Calculated properties

subsurface interstitial N under the Si-terminated C49-TiSi2(021) surface (axes a < c < b, 1.2 N atoms/nm², most stable site up to 2.37 Å deep) was studied in RPBE on rescaled rev-vdW-DF2 geometries (remark: the same calculation in rev-vdW-DF2 missed its lab check on pure metals; the real surface would probably be partly covered by its own adatoms), where its absorption energy (N taken from gaseous NH3 minus 3/2 H2, negative if exothermic) equals 1.67 eV and its energy relative to N on the surface equals 1.67 eV.

(Y, P) co-doped monoclinic Hf0.5Zr0.5O2 (P21/c) with 6.25% Y and 6.25% P on the cation sites (σ = 0, single SQS configuration, Hf14Zr14Y2P2O64) was studied in HSE06, where its mean static permittivity (at fixed strain) equals 18.1, its lowest principal static permittivity (at fixed strain) equals 15.3, its middle principal static permittivity (at fixed strain) equals 17.3 and its highest principal static permittivity (at fixed strain) equals 21.6.

One impact of a neutral 50 eV Ar atom on fluorinated monoclinic HfO2(-111), with 18.3 F per nm², after adding 6.1 HF per nm² (incidence along the normal, b = 1.11 Å to F at height 1.6 Å above the top and b = 1.72 Å to F at height 1.2 Å above the top, aimed 0.1 Å from the highest Hf atom, slab at 0 K, depths referenced to the host's highest atom, positive below, negative above) was studied in r²SCAN molecular dynamics (remark: one trajectory, not a mean), where its depth of the projectile (at 0.8 fs) equals -4.60 Å, its depth of the projectile (at 5 fs) equals -3.95 Å, its depth of the projectile (at 9.2 fs) equals -3.30 Å, its depth of the projectile (at 13.6 fs) equals -2.65 Å, its depth of the projectile (at 18.5 fs) equals -2.02 Å and its depth of the projectile (at 25.2 fs) equals -1.46 Å.

Within r2SCAN, interstitial He in CoSi (P213) (another low site, He next to 1 Co and 3 Si, 1.51 Å from the nearest ideal Co site) is found to have a shortest He-Co distance of 1.77 Å and a shortest He-Si distance of 1.87 Å.